First-principles data

Formula & Symmetry & Case & Functional & Result \\
\hline
Al4Ru5Ti & #123 & Ru_Al^× center (site 1 of 2), 40-atom supercell & HSE06 hybrid DFT & N(E) within ~0.4 eV of EF 0.463 states/eV per atom \\
Zr5Sn3S & P63/mcm & - & vdW-DF-C09 & N(E) within ~0.4 eV of EF 0.517 states/eV per atom \\
Hf5Te4 & #87 & Re_Hf center (12-fold site), 1 of 15 replaced & HSE12 & N(E) within ~0.4 eV of EF 0.408 states/eV per atom \\
Al2C3Hf2Ti3 & #160 & - & DFT (PBEsol) & N(E) within ~0.4 eV of EF 0.338 states/eV per atom \\
Ni5Si2 & #10 & Au_Ni center (11-fold site), 1 of 20 replaced & optB86b-vdW & N(E) within ~0.4 eV of EF 0.557 states/eV per atom \\
AlCTaZr & #186 & O_C center, doped with 25% oxygen & AM05 & N(E) within ~0.4 eV of EF 0.324 states/eV per atom \\
Ir3NiSi2 & #115 & - & DFT (PBEsol) & N(E) within ~0.4 eV of EF 0.625 states/eV per atom \\
Cr2Pd9Sb & #123 & - & r2SCAN meta-GGA & N(E) within ~0.4 eV of EF 0.916 states/eV per atom; spin polarisation of the electronic states near the Fermi level 43.08 %; maximum local spin moment 3.461 μB \\
AuMgY4Zn2 & #166 & - & HSE12s & N(E) within ~0.4 eV of EF 0.596 states/eV per atom \\
Al4NbNi2Ru3 & #38 & - & DFT (PBEsol) & N(E) within ~0.4 eV of EF 0.480 states/eV per atom \\
BGa2Ru2Y & #123 & Mn_Ru center, 1 of 8 replaced & DFT (PBEsol) & N(E) within ~0.4 eV of EF 0.454 states/eV per atom \\
CsCl-type AlRu & - & Au_Al center, 1 of 16 replaced & DFT-LDA & N(E) within ~0.4 eV of EF 0.770 states/eV per atom \\